{"compound": "a single Mo adatom on two layers of pseudomorphic Pt on Ir(111)", "method": "r²SCAN+rVV10", "remark": "functionals disagree on its spin; the added element's arrangement is assumed", "shortest adatom–Pt bond length at the global-minimum site [Å]": 2.52, "height h at the preferred adsorption site, above the top atom of the clean surface [Å]": 2.01, "Bader partial charge at the energetically preferred site [e]": 0.92, "adatom local spin magnetic moment, magnitude, by Hirshfeld analysis at the energetically most favourable site [Bohr magnetons]": 2.90, "E(hcp) − E(fcc) [eV]": 0.043}